amorphous In-Ga-Zn oxide (In:Ga:Zn = 2:1:2), O atom (neighbours Ga at 1.84 Å (which has 4 O), Zn at 1.87 Å (3 O), Zn at 1.91 Å (4 O); 3.33 Å from the defect) at an O vacancy (charge 0; the missing O was bonded to 2 In and 1 Zn; nearest metals In at 1.9 Å, Zn at 2.3 Å, Zn at 2.6 Å, In at 2.7 Å and Zn at 3.2 Å), 1 eV broadening, energy scale calibrated to ZnO's measured peak / r²SCAN with half a core hole (remark: such values missed their lab check; a learned potential made the glass; it may ionize in a larger cell) / O K-edge XAS peak position (5th of 6 peaks): 543.0 eV / O K-edge XAS peak position (6th of 6 peaks): 546.6 eV